With DFT (r2SCAN), we obtain for nickel gold germanide (Ni2AuGe4) (R-3m, no. 166) an electrons per atom (filled shells, Ni 3d) of 8.9, a band centre from the Fermi level (filled shells, Ni 3d) of -2.62 eV, an electrons per atom (filled shells, Au 5d) of 9.6, a band centre from the Fermi level (filled shells, Au 5d) of -5.18 eV, an electrons per atom (filled shells, Ge 4s) of 1.5 and a band centre from the Fermi level (filled shells, Ge 4s) of -8.85 eV.

Calculations on Y2Ru3Al (R-3m) with DFT (r2SCAN) yield an electrons per atom (filled shells, Y 4d) of 2.1, a band centre from the Fermi level (filled shells, Y 4d) of -2.24 eV, an electrons per atom (filled shells, Ru 4d) of 7.3, a band centre from the Fermi level (filled shells, Ru 4d) of -2.35 eV, an electrons per atom (filled shells, Al 3p) of 2.2 and a band centre from the Fermi level (filled shells, Al 3p) of -2.94 eV.